Simulation summary

crystal & system & functional & energy relative to the unstrained cell [meV/atom] & mean in-plane stress, positive in tension [GPa] \\
\hline
orthorhombic BiF₃ & +2% biaxial strain parallel to (001), zero out-of-plane strain & GGA-PBEsol & 4.656 & 3.216 \\